crystal, case, functional, remark, result
P4mm BaTiO3(001) ferroelectric capacitor with SrO-terminated SrRuO3(001) top and bottom electrodes in short circuit, "13 cation layers, TiO2-terminated, cubic perovskite SrRuO3 strained to match the film, abrupt interfaces, single domain", TASK on r2SCAN+rVV10 geometries, the same calculation in HSE06 missed its lab check, n-type SBH (polarization away from the interface) 1.23 eV; electron SBH at the interface on the head side of the polarization vector 0.62 eV; p-type Schottky barrier with polarisation pointing away from the interface 1.37 eV; hole barrier height for polarization directed toward the interface 1.97 eV
orthorhombic (Pca2_1) Hf0.5Zr0.5O2(001) ferroelectric capacitor with W(110) electrodes at zero bias, "8 cation layers thick, ordered alloy, bcc W strained to match the film, abrupt interfaces, single domain, polarization relative to cubic fluorite, 1/6 extra O per outermost cation at the top interface, P pointing away from that interface", RPBE on r2SCAN+rVV10 geometries, the same calculation in HSE06 missed its lab check, n-type SBH (polarization away from the interface) 1.42 eV; electron SBH at the interface on the head side of the polarization vector 1.69 eV; p-type Schottky barrier with polarisation pointing away from the interface 2.73 eV; hole barrier height for polarization directed toward the interface 2.47 eV
(0001)-oriented wurtzite Al0.67Sc0.33N between shorted (001)-oriented platinum electrodes, "single-domain ordered-alloy slab with 8 cation planes, minority cations forming zigzag chains, fcc platinum strained to fit the slab, atomically abrupt interfaces", HSE06 band edges on the r2SCAN+rVV10 line-up, this method missed its lab check; the electrode is strained by up to 5.8%, n-type SBH (polarization away from the interface) 2.17 eV; electron SBH at the interface on the head side of the polarization vector 2.37 eV; p-type Schottky barrier with polarisation pointing away from the interface 1.94 eV; hole barrier height for polarization directed toward the interface 1.73 eV
orthorhombic (Pca2_1) Hf0.5Zr0.5O2(001) ferroelectric capacitor with Mo(110) electrodes at zero bias, "8 cation layers thick, ordered alloy, bcc Mo strained to match the film, abrupt interfaces, single domain, polarization relative to cubic fluorite, 1/2 extra H per outermost cation at the top interface, P pointing toward that interface", HSE06 band edges on the r2SCAN+rVV10 line-up, this method missed its lab check, n-type SBH (polarization away from the interface) 2.12 eV; electron SBH at the interface on the head side of the polarization vector 2.24 eV; p-type Schottky barrier with polarisation pointing away from the interface 3.65 eV; hole barrier height for polarization directed toward the interface 3.53 eV
ferroelectric t-PbTiO3(001) (P4mm) between (001)-oriented platinum plates with no voltage across them, "9 cation planes thick, ending in PbO, fcc Pt strained to fit the film, abrupt single-domain model", RPBE on r2SCAN+rVV10 geometries, the same calculation in HSE06 missed its lab check; the film is so thin that its interfaces distort its middle, n-type SBH (polarization away from the interface) 1.09 eV; electron SBH at the interface on the head side of the polarization vector 0.82 eV; p-type Schottky barrier with polarisation pointing away from the interface 0.67 eV; hole barrier height for polarization directed toward the interface 0.93 eV
a shorted capacitor of tetragonal (P4mm) KNbO3 (001) between Au(001) electrodes, "17 cation planes thick, ending in NbO2, fcc Au strained to fit the film, abrupt single-domain model", PBEsol on r2SCAN+rVV10 geometries, "the same calculation in HSE06 missed its lab check; sensitive to the k-mesh; carriers spilled into the film in r2SCAN+rVV10, so barriers and fields reflect a pinned band edge, not the interface", n-type SBH (polarization away from the interface) -0.32 eV; electron SBH at the interface on the head side of the polarization vector -0.37 eV; p-type Schottky barrier with polarisation pointing away from the interface 1.86 eV; hole barrier height for polarization directed toward the interface 1.91 eV
orthorhombic (Pca2_1) Hf0.5Zr0.5O2(111) ferroelectric capacitor with Ru(0001) electrodes at zero bias, "single-domain ordered-alloy slab with 6 cation planes, hexagonal close-packed ruthenium strained to match it, abrupt contacts, P = 0 for cubic fluorite, oxygen excess of 1/4 per outermost cation at the top contact, P directed toward it", RPBE on r2SCAN+rVV10 geometries, the same calculation in HSE06 missed its lab check, n-type SBH (polarization away from the interface) 1.64 eV; electron SBH at the interface on the head side of the polarization vector 1.77 eV; p-type Schottky barrier with polarisation pointing away from the interface 2.50 eV; hole barrier height for polarization directed toward the interface 2.37 eV
(0001)-oriented wurtzite ZnO between shorted (111)-oriented platinum electrodes, "8 cation planes in the film, lattice mismatch taken up by straining the fcc platinum, sharp-interface monodomain model", HSE06 band edges on the r2SCAN+rVV10 line-up, "this method missed its lab check; carriers spilled into the film in r2SCAN+rVV10, so barriers and fields reflect a pinned band edge, not the interface", n-type SBH (polarization away from the interface) 0.33 eV; electron SBH at the interface on the head side of the polarization vector 0.97 eV; p-type Schottky barrier with polarisation pointing away from the interface 2.22 eV; hole barrier height for polarization directed toward the interface 1.58 eV
(0001)-oriented wurtzite AlN between shorted (110)-oriented tungsten electrodes, "tFE = 10 cation layers, W (bcc) strained to the FE, abrupt interfaces, single domain", LDA on r2SCAN+rVV10 geometries, the same calculation in HSE06 missed its lab check, n-type SBH (polarization away from the interface) 1.77 eV; electron SBH at the interface on the head side of the polarization vector 2.58 eV; p-type Schottky barrier with polarisation pointing away from the interface 2.57 eV; hole barrier height for polarization directed toward the interface 1.76 eV
ferroelectric t-BaTiO3(001) (P4mm) between (001)-oriented platinum plates with no voltage across them, "21 cation planes thick, ending in BaO, fcc Pt strained to fit the film, abrupt single-domain model", RPBE on r2SCAN+rVV10 geometries, the same calculation in HSE06 missed its lab check, n-type SBH (polarization away from the interface) 0.51 eV; electron SBH at the interface on the head side of the polarization vector 0.92 eV; p-type Schottky barrier with polarisation pointing away from the interface 1.40 eV; hole barrier height for polarization directed toward the interface 1.00 eV
P4mm PbTiO3(001) ferroelectric capacitor with SrO-terminated SrRuO3(001) top and bottom electrodes in short circuit, "13 cation planes thick, ending in TiO2, cubic perovskite SrRuO3 strained to fit the film, abrupt single-domain model, polarity named as it started", PBEsol on r2SCAN+rVV10 geometries, the same calculation in HSE06 missed its lab check; the film lost most of its polarization as it relaxed; sensitive to spin; a band edge may be pinned at the Fermi level, n-type SBH (polarization away from the interface) 0.75 eV; electron SBH at the interface on the head side of the polarization vector 0.28 eV; p-type Schottky barrier with polarisation pointing away from the interface 0.76 eV; hole barrier height for polarization directed toward the interface 1.24 eV
(0001)-oriented wurtzite Al0.67Sc0.33N between shorted (111)-oriented aluminum electrodes, "single-domain ordered-alloy slab with 16 cation planes, minority cations forming zigzag chains, fcc aluminum strained to fit the slab, atomically abrupt interfaces", RPBE on r2SCAN+rVV10 geometries, the same calculation in HSE06 missed its lab check; an electrode reconstructed, n-type SBH (polarization away from the interface) 0.79 eV; electron SBH at the interface on the head side of the polarization vector 0.97 eV; p-type Schottky barrier with polarisation pointing away from the interface 2.18 eV; hole barrier height for polarization directed toward the interface 2.00 eV
a shorted capacitor of polar (Pca21) ZrO2 (001) between Ru(0001) electrodes, "8 cation planes thick, hcp Ru strained to fit the film, abrupt single-domain model, polarization counted from cubic fluorite", PBEsol with a finer k-mesh on r2SCAN+rVV10 geometries, the same calculation in HSE06 missed its lab check; the electrode is strained by up to 5.5%, n-type SBH (polarization away from the interface) 1.71 eV; electron SBH at the interface on the head side of the polarization vector 1.89 eV; p-type Schottky barrier with polarisation pointing away from the interface 2.14 eV; hole barrier height for polarization directed toward the interface 1.96 eV
a shorted capacitor of polar (Pca21) HfO2 (111) between Si-ended NiSi2(111) electrodes, "6 cation planes thick, fluorite-type NiSi2 strained to fit the film, abrupt single-domain model, polarization counted from cubic fluorite", LDA on r2SCAN+rVV10 geometries, the same calculation in HSE06 missed its lab check; the electrode is strained by up to 6.5%, n-type SBH (polarization away from the interface) 0.95 eV; electron SBH at the interface on the head side of the polarization vector 1.36 eV; p-type Schottky barrier with polarisation pointing away from the interface 3.37 eV; hole barrier height for polarization directed toward the interface 2.95 eV
short-circuited Zr(0001)/wurtzite Al0.67Sc0.33N(0001)/Zr(0001) capacitor, "film thickness 8 cation layers, ordered zigzag chains of the minor cation, hcp Zr constrained to the film's in-plane lattice, one domain", PBEsol with a finer k-mesh on r2SCAN+rVV10 geometries, the same calculation in HSE06 missed its lab check; an interface reacted; a band edge may be pinned at the Fermi level, n-type SBH (polarization away from the interface) 0.17 eV; electron SBH at the interface on the head side of the polarization vector 0.24 eV; p-type Schottky barrier with polarisation pointing away from the interface 2.58 eV; hole barrier height for polarization directed toward the interface 2.51 eV
ferroelectric t-BaTiO3(001) (P4mm) between (001)-oriented chromium plates with no voltage across them, "16 cation planes thick, ending in TiO2 below and BaO above, bcc Cr strained to fit the film, single domain, polarized away from the top interface, reached by spontaneous reversal from the opposite polarity", PBEsol with a finer k-mesh on r2SCAN+rVV10 geometries, "the same calculation in HSE06 missed its lab check; carriers spilled into the film in r2SCAN+rVV10, so barriers and fields reflect a pinned band edge, not the interface", n-type SBH (polarization away from the interface) -0.51 eV; electron SBH at the interface on the head side of the polarization vector 0.10 eV; p-type Schottky barrier with polarisation pointing away from the interface 2.35 eV; hole barrier height for polarization directed toward the interface 1.74 eV
shorted MIM structure with VN(001) plates and a (001)-oriented P4mm BaTiO3 insulator, "17 cation planes thick, ending in BaO, rock-salt VN strained to fit the film, abrupt single-domain model", spin-polarized r2SCAN+rVV10 on geometries relaxed without spin, "the same calculation in HSE06 missed its lab check; carriers spilled into the film in r2SCAN+rVV10, so barriers and fields reflect a pinned band edge, not the interface", n-type SBH (polarization away from the interface) -0.40 eV; electron SBH at the interface on the head side of the polarization vector 0.04 eV; p-type Schottky barrier with polarisation pointing away from the interface 2.64 eV; hole barrier height for polarization directed toward the interface 2.19 eV
a shorted capacitor of wurtzite AlN (0001) between NiAl(110) electrodes, "8 cation planes thick, CsCl-type NiAl strained to fit the film, abrupt single-domain model", HSE06 band edges on the r2SCAN+rVV10 line-up, this method missed its lab check; the electrode is strained by up to 6.0%, n-type SBH (polarization away from the interface) 2.40 eV; electron SBH at the interface on the head side of the polarization vector 2.88 eV; p-type Schottky barrier with polarisation pointing away from the interface 3.29 eV; hole barrier height for polarization directed toward the interface 2.81 eV
short-circuited Ti(0001)/wurtzite Al0.67Sc0.33N(0001)/Ti(0001) capacitor, "film thickness 8 cation layers, ordered zigzag chains of the minor cation, hcp Ti constrained to the film's in-plane lattice, one domain", LDA on r2SCAN+rVV10 geometries, the same calculation in HSE06 missed its lab check; an electrode reconstructed; an interface reacted, n-type SBH (polarization away from the interface) 0.60 eV; electron SBH at the interface on the head side of the polarization vector 0.80 eV; p-type Schottky barrier with polarisation pointing away from the interface 2.11 eV; hole barrier height for polarization directed toward the interface 1.91 eV
a shorted capacitor of tetragonal (P4mm) BaTiO3 (001) between O-ended RuO2(110) electrodes, "11 cation planes thick, ending in BaO, rutile RuO2 strained to fit the film, single domain", HSE06 band edges on the r2SCAN+rVV10 line-up, this method missed its lab check; an interface reacted; sensitive to spin, n-type SBH (polarization away from the interface) 1.22 eV; electron SBH at the interface on the head side of the polarization vector 1.18 eV; p-type Schottky barrier with polarisation pointing away from the interface 2.09 eV; hole barrier height for polarization directed toward the interface 2.13 eV
"metal–ferroelectric–metal stack (P4mm BaTiO3 (001) film, RuAl (001) electrodes with Ru termination, short-circuited)", "16 cation planes thick, ending in TiO2 below and BaO above, CsCl-type RuAl strained to fit the film, abrupt single-domain model, polarized away from the top interface", PBEsol with a finer k-mesh on r2SCAN+rVV10 geometries, "the same calculation in HSE06 missed its lab check; the electrode is strained by up to 5.9%; carriers spilled into the film in r2SCAN+rVV10, so barriers and fields reflect a pinned band edge, not the interface", n-type SBH (polarization away from the interface) -0.05 eV; electron SBH at the interface on the head side of the polarization vector -0.03 eV; p-type Schottky barrier with polarisation pointing away from the interface 1.88 eV; hole barrier height for polarization directed toward the interface 1.85 eV
a shorted capacitor of monoclinic (P21/c) ZrO2 (001) between W(110) electrodes, "8 cation planes thick, clamped to the polar phase's lattice, twofold axis a along the polar phase's long axis, bcc W strained to fit the film, abrupt single-domain model", RPBE on r2SCAN+rVV10 geometries, the same calculation in HSE06 missed its lab check, mean of the top- and bottom-electrode barrier heights for electrons 0.75 eV; hole barrier height averaged over both interfaces 3.00 eV
a shorted capacitor of polar (Pca21) Hf0.5Zr0.5O2 (001) between Ti-ended TiN(111) electrodes, "8 cation planes thick, ordered alloy, rock-salt TiN strained to fit the film, abrupt single-domain model, polarization counted from cubic fluorite, with 1/2 O added for each outermost cation at its top interface, polarized away from the top interface", TASK on r2SCAN+rVV10 geometries, the same calculation in HSE06 missed its lab check; the film became distorted at an interface, n-type SBH (polarization away from the interface) 0.81 eV; electron SBH at the interface on the head side of the polarization vector 0.63 eV; p-type Schottky barrier with polarisation pointing away from the interface 4.51 eV; hole barrier height for polarization directed toward the interface 4.69 eV
a shorted capacitor of polar (Pca21) ZrO2 (001) between Al(111) electrodes, "8 cation planes thick, fcc Al strained to fit the film, abrupt single-domain model, polarization counted from cubic fluorite", PBEsol with a finer k-mesh on r2SCAN+rVV10 geometries, the same calculation in HSE06 missed its lab check; the electrode is strained by up to 6.5%, n-type SBH (polarization away from the interface) 1.16 eV; electron SBH at the interface on the head side of the polarization vector 1.22 eV; p-type Schottky barrier with polarisation pointing away from the interface 2.65 eV; hole barrier height for polarization directed toward the interface 2.59 eV
ferroelectric t-PbZr0.5Ti0.5O3(001) (P4mm) between (001)-oriented aluminum plates with no voltage across them, "17 cation planes thick, ending in PbO, ordered alloy, fcc Al strained to fit the film, abrupt single-domain model", HSE06 band edges on the r2SCAN+rVV10 line-up, this method missed its lab check; an electrode reconstructed, n-type SBH (polarization away from the interface) 1.43 eV; electron SBH at the interface on the head side of the polarization vector 0.72 eV; p-type Schottky barrier with polarisation pointing away from the interface 2.11 eV; hole barrier height for polarization directed toward the interface 2.82 eV
a shorted capacitor of polar (Pca21) Hf0.5Zr0.5O2 (001) between Si-ended CoSi2(001) electrodes, "10 cation planes thick, ordered alloy, fluorite-type CoSi2 strained to fit the film, abrupt single-domain model, polarization counted from cubic fluorite", PBEsol with a finer k-mesh on r2SCAN+rVV10 geometries, the same calculation in HSE06 missed its lab check; the electrode is strained by up to 5.1%, n-type SBH (polarization away from the interface) 1.28 eV; electron SBH at the interface on the head side of the polarization vector 1.26 eV; p-type Schottky barrier with polarisation pointing away from the interface 2.74 eV; hole barrier height for polarization directed toward the interface 2.76 eV
hexagonal wurtzite Al0.67Sc0.33N(0001) slab between the Co-terminated (001) surfaces of two CoAl electrodes shorted together, "8-cation-layer monodomain film, minority cations ordered in zigzag chains, sharp interfaces, CsCl-structure CoAl electrodes strained to the film lattice", PBEsol with a finer k-mesh on r2SCAN+rVV10 geometries, the same calculation in HSE06 missed its lab check; sensitive to spin, n-type SBH (polarization away from the interface) 1.33 eV; electron SBH at the interface on the head side of the polarization vector 0.30 eV; p-type Schottky barrier with polarisation pointing away from the interface 1.18 eV; hole barrier height for polarization directed toward the interface 2.21 eV
(0001)-oriented wurtzite AlN between shorted (111)-oriented platinum electrodes, "16 cation planes in the film, lattice mismatch taken up by straining the fcc platinum, sharp-interface monodomain model", PBEsol on r2SCAN+rVV10 geometries, the same calculation in HSE06 missed its lab check; an electrode reconstructed, n-type SBH (polarization away from the interface) 2.98 eV; electron SBH at the interface on the head side of the polarization vector 2.96 eV; p-type Schottky barrier with polarisation pointing away from the interface 1.24 eV; hole barrier height for polarization directed toward the interface 1.26 eV
a shorted capacitor of polar (Pca21) HfO2 (111) between Si-ended CoSi2(111) electrodes, "6 cation planes thick, fluorite-type CoSi2 strained to fit the film, abrupt single-domain model, polarization counted from cubic fluorite", r2SCAN+rVV10, the same calculation in HSE06 missed its lab check; the electrode is strained by up to 5.3%, n-type SBH (polarization away from the interface) 1.78 eV; electron SBH at the interface on the head side of the polarization vector 2.07 eV; p-type Schottky barrier with polarisation pointing away from the interface 3.19 eV; hole barrier height for polarization directed toward the interface 2.90 eV
a shorted capacitor of tetragonal (P4mm) BaTiO3 (001) between NiO2-ended LaNiO3(001) electrodes, "17 cation planes thick, ending in BaO, cubic perovskite LaNiO3 strained to fit the film, abrupt single-domain model", r2SCAN+rVV10, "the same calculation in HSE06 missed its lab check; sensitive to spin; a band edge is near the Fermi level in r2SCAN+rVV10, so carriers may spill into the film", n-type SBH (polarization away from the interface) 2.09 eV; electron SBH at the interface on the head side of the polarization vector 1.33 eV; p-type Schottky barrier with polarisation pointing away from the interface 0.11 eV; hole barrier height for polarization directed toward the interface 0.88 eV
"metal–ferroelectric–metal stack (P4mm KNbO3 (001) film, RhAl (001) electrodes with Rh termination, short-circuited)", "tFE = 17 cation layers, KO-terminated, RhAl (CsCl type) strained to the FE lattice, sharp interfaces, single domain", TASK on r2SCAN+rVV10 geometries, "the same calculation in HSE06 missed its lab check; the electrode is strained by up to 5.6%; carriers spilled into the film in r2SCAN+rVV10, so barriers and fields reflect a pinned band edge, not the interface", n-type SBH (polarization away from the interface) 1.11 eV; electron SBH at the interface on the head side of the polarization vector 0.10 eV; p-type Schottky barrier with polarisation pointing away from the interface 1.33 eV; hole barrier height for polarization directed toward the interface 2.34 eV
ferroelectric t-BaTiO3(001) (P4mm) between (001)-oriented gold plates with no voltage across them, "film: 16 cation layers, terminations: TiO2 (bottom) and BaO (top), electrodes: fcc Au strained to the film, model: abrupt single-domain, polarization: up, spontaneously reversed from down", HSE06 band edges on the r2SCAN+rVV10 line-up, "this method missed its lab check; sensitive to the k-mesh; a band edge is near the Fermi level in r2SCAN+rVV10, so carriers may spill into the film", n-type SBH (polarization away from the interface) 0.59 eV; electron SBH at the interface on the head side of the polarization vector 0.78 eV; p-type Schottky barrier with polarisation pointing away from the interface 2.75 eV; hole barrier height for polarization directed toward the interface 2.56 eV